Simulation summary

Crystal & Space group & Case & Functional & Remark & Defect formation enthalpy ΔH$_f$ [eV] \\
\hline
SnSiO$_4$ & Cmmm & neutral interstitial H, 24-atom cell, from the pure elements & vdW-DF3-opt2 & - & 1.68 \\
La2Zn4Ga3Sn & P-4m2 & neutral Zn vacancy (site 3 of 3), 30-atom cell, from the pure elements & r2SCAN+SOC & doubtful: it includes the strain energy of another functional's geometry & 0.52 \\
Ba$_3$YFe$_2$O$_9$ & P$\bar{3}$m1 & neutral Ba monovacancy (site 1 of 2), 30-atom cell, from the pure elements & r²SCAN & - & 9.01 \\
Ti$_4$GaAlN$_2$ & P$\bar{6}$m2 & neutral Al antisite on the Ti site (site 2 of 2), 32-atom cell, from the pure elements & r²SCAN & - & 2.01 \\
Au$_4$Ag$_5$InSn$_2$ & P3m1 & neutral Au monovacancy (site 1 of 4), 48-atom cell, from the pure elements & GGA-PBEsol & - & 0.83 \\
NbPd$_6$Zn & P4/mmm & neutral Pd monovacancy (next to 4 Nb and 8 Pd), 32-atom cell, from the pure elements & PET-OMat-S (machine-learned potential) & - & 1.85 \\
kotulskite (PdTe) & P63/mmc & neutral Te-on-Pd antisite, 32-atom cell, Te-rich & OFR2 & doubtful: it includes the strain energy of another functional's geometry & 1.09 \\
ScVP$_2$O$_8$ & C2/m & neutral O monovacancy (site 3 of 3), 36-atom cell, from the pure elements & HSE & doubtful: it includes the strain energy of another functional's geometry & 5.41 \\